formula & system & theory & remark & segregation energy from the same sort of site in bulk TiSi2 (negative if bound) at the most stable site [eV] \\
\hline
Mg substituting for Si at the (113) twin boundary in C54 TiSi2 & 1.4 solute atoms per nm², with a the shortest axis and c the longest & r²SCAN & not checked against measurements & -1.62 \\